DD-PBE0 on HSE06 geometries gives a Ru interstitial in monoclinic hafnium oxide [P2_1/c, #14] (charge -1, spin 1/2, about C1 symmetry, nucleus: O with 3 Hf at 2.06 to 2.14 Å, 2.83 Å from the atom with the most spin) (remark: this charge is never the stable one) an isotropic ¹⁷O hyperfine coupling a of -12.9 MHz, an axial ¹⁷O hyperfine coupling b (A∥ = a + 2b) of -3.37 MHz, a quadrupole coupling eQVzz/h of ¹⁷O of 1.05 MHz and a net spin on the atom (in its Voronoi cell) of 0.030 electrons. DD-PBE0 on HSE06 geometries gives a pair made of a F interstitial and B replacing Si in α-quartz silica (charge -1, spin 1/2, about C1 symmetry, nucleus: O with 2 Si at 1.68 to 1.85 Å, 2.01 Å from the atom with the most spin) an isotropic ¹⁷O hyperfine coupling a of -16.3 MHz, an axial ¹⁷O hyperfine coupling b (A∥ = a + 2b) of -87.4 MHz and a net spin on the atom (in its Voronoi cell) of 0.509 electrons. DD-PBE0 on HSE06 geometries predicts that an O vacancy defect in cubic magnesium oxide [Fm-3m, #225] (charge +1, spin 1/2, about Oh symmetry, nucleus: O with 6 Mg at 2.08 to 2.14 Å, 2.08 Å from the atom with the most spin, mean of 12 alike) has an isotropic ¹⁷O hyperfine coupling a of -14.0 MHz, an axial ¹⁷O hyperfine coupling b (A∥ = a + 2b) of -2.92 MHz, a quadrupole coupling eQVzz/h of ¹⁷O of -0.56 MHz and a net spin on the atom (in its Voronoi cell) of 0.019 electrons. HSE06 gives a pair made of a Ga vacancy defect and F replacing O in β-gallium oxide [C2/m, #12] (charge 0, spin 1, on the Ga site with 4 O at a mean 1.84 Å and the O site with 3 Ga at a mean 1.91 Å, about C1 symmetry, nucleus: O with 2 Ga at 1.98 Å, with the most spin) an isotropic ¹⁷O hyperfine coupling a of -22.7 MHz, an axial ¹⁷O hyperfine coupling b (A∥ = a + 2b) of -67.9 MHz, a quadrupole coupling eQVzz/h of ¹⁷O of -14.8 MHz, a field-gradient asymmetry η of 0.30, a net spin on the atom (in its Voronoi cell) of 0.940 electrons and a net s spin on the atom (in its PAW sphere) of 0.013 electrons. r²SCAN on HSE06 geometries predicts that an O vacancy defect in theta-alumina (charge -1, spin 1/2, on the O site with 3 Al at a mean 1.79 Å, about Cs symmetry, nucleus: O with 3 Al at 1.81 to 1.86 Å, 4.18 Å from the atom with the most spin, mean of 2 alike) (remark: in a test radical the isotropic part was over 25% off the all-electron value) has an isotropic ¹⁷O hyperfine coupling a of -36.4 MHz and an axial ¹⁷O hyperfine coupling b (A∥ = a + 2b) of -3.73 MHz. PBEsol on HSE06 geometries gives Mn on Ga's site in InGaZnO4 [P2/m] (Ga and Zn ordered in rows, charge 0, spin 2, about Cs symmetry, nucleus: O with 1 Ga at 1.87 Å, 1 Mn at 1.97 Å and 1 Zn at 1.98 Å, 1.97 Å from the atom with the most spin, mean of 2 alike) an isotropic ¹⁷O hyperfine coupling a of -7.28 MHz, an axial ¹⁷O hyperfine coupling b (A∥ = a + 2b) of -0.59 MHz, a quadrupole coupling eQVzz/h of ¹⁷O of 4.03 MHz and a net spin on the atom (in its Voronoi cell) of 0.083 electrons. PBEsol on HSE06 geometries gives a Zr vacancy defect in baddeleyite (zirconia) (charge -1, spin 1/2, about C1 symmetry, nucleus: O with 1 O at 1.31 Å and 2 Zr at 2.20 to 2.39 Å, 1.31 Å from the atom with the most spin) (remark: the state is in doubt) an isotropic ¹⁷O hyperfine coupling a of -15.8 MHz, an axial ¹⁷O hyperfine coupling b (A∥ = a + 2b) of -56.4 MHz, a quadrupole coupling eQVzz/h of ¹⁷O of -12.9 MHz and a net spin on the atom (in its Voronoi cell) of 0.336 electrons. HSE06 predicts that interstitial O in wurtzite ZnO [P63mc] (charge +1, spin 1/2, about C1 symmetry, nucleus: O with 4 Zn at 1.93 to 1.98 Å, 2.86 Å from the atom with the most spin) has an isotropic ¹⁷O hyperfine coupling a of -5.44 MHz, an axial ¹⁷O hyperfine coupling b (A∥ = a + 2b) of -3.56 MHz, a quadrupole coupling eQVzz/h of ¹⁷O of -0.95 MHz, a field-gradient asymmetry η of 0.30, a net spin on the atom (in its Voronoi cell) of 0.019 electrons and a net s spin on the atom (in its PAW sphere) of 0.001 electrons.